Simulation summary

(2×2)-O/Ru(0001) (0.25 ML, hcp hollow), Cl atom (in C3H7ClSi; bonded to Si, and to Ru of the surface) of reacted Si(nPr)Cl3 (split into C3H7ClSi (on O and Ru) and 2 × Cl (on Ru)), coverage 0.99 per nm² by r2SCAN ΔSCF on r2SCAN+rVV10 geometries (remark: its lab check passed, but had no case like this; other products may be lower) → BE(Cl 2p3/2) relative to the Fermi edge with single-line experimental calibration 198.71 eV
hydroxylated α-cristobalite SiO2(101) (single silanols, 4.9 OH/nm²), C atom (in a molecule with no bond to the surface; bonded to O and 2 C; one of 2 alike) of intact adsorbed acetylacetone (enol), coverage 0.61 per nm² by HSE06 ΔSCF on r2SCAN+rVV10 geometries (remark: its lab check passed, but had no case like this) → C 1s XPS peak position on a binding-energy scale zeroed at the adsorbate-free surface's vacuum level and calibrated with one measured line 293.41 eV
cubic MgO [Fm-3m, cubic], Ar interstitial (Ar_i) by HSE06 (remark: the carriers may be the host's own; a lower state may be missing; the guest may have taken a host atom's site; this method missed its lab check) → most positive stable charge 2 e
the gas-phase ion-pair formation e⁻ + CH3CHFCH3 → CH3CHFCH2⁺ (rearranged) + H⁻ + e⁻, parent molecule: 2-fluoropropane by r2SCAN-D4//ωB97X-D3(BJ) (remark: not checked against measurements) → E_th (thermochemical, 0 K) 10.32 eV
normal Si-Si bond near the interface between SiO2 and Si0.75Ge0.25(001) strained to the Si lattice constant, 1.6 Å into the Si0.75Ge0.25 from interface 1, total charge 0, reaction: among the atoms of Si-Si + H2O, a step that breaks Si-Si and O-H and forms Si-O, Si-H and Si-O by RPBE (remark: one path at one site in one model; not checked against measurements) → initial-state energy, E_IS, with the lone neutral site and H2O in the gas phase as the energy zero 0.37 eV, E_FS relative to neutral site + H2O(g) 0.79 eV
oxygen vacancy in amorphous Ga–Zn–O (Ga:Zn = 1:2), mean over samples by DD-PBE0 + transition-state theory with r2SCAN prefactors (remark: a learned potential made the glass; not checked against measurements) → common logarithm of the defect's diffusion coefficient in cm² s⁻¹, charge state +2, 100 °C -21.9, common logarithm of the defect's diffusion coefficient in cm² s⁻¹, charge state +2, 200 °C -17.4, common logarithm of the defect's diffusion coefficient in cm² s⁻¹, charge state +2, 300 °C -14.6, common logarithm of the defect's diffusion coefficient in cm² s⁻¹, charge state +2, 400 °C -12.6
a shorted capacitor of polar (Pca21) Hf0.5Zr0.5O2 (111) between Ru(0001) electrodes, 6 cation planes thick, ordered alloy, hcp Ru strained to fit the film, abrupt single-domain model, polarization counted from cubic fluorite, polarized from bottom to top, with one O vacancy just under cation plane 2 from the bottom (by its place in the cubic fluorite), on a site that is fourfold in the bulk, one per 45 Å², neutral cell, planes counted from the interface that the polarization points away from by r2SCAN+rVV10 (remark: not checked against measurements) → mean QTAIM charge of the cations in cation plane 1 2.48 e, mean QTAIM charge of the cations in cation plane 2 2.63 e, mean QTAIM charge of the cations in cation plane 3 2.67 e, mean QTAIM charge of the cations in cation plane 4 2.67 e, mean QTAIM charge of the cations in cation plane 5 2.67 e, mean QTAIM charge of the cations in cation plane 6 2.49 e
aqueous [Cu(C2O4)2]³⁻ ion, T-shaped, singlet, ligand bound by 3 carboxyl O; ligand, in any protonation state: oxalate by B3LYP-D4/C-PCM with 12 explicit outer waters → mean length of the Cu–O bonds to the ligand's carboxyl donors 2.044 Å, n_HB donated to outer-shell waters 0.00, number of H-bonds accepted by the solute from the outer waters 10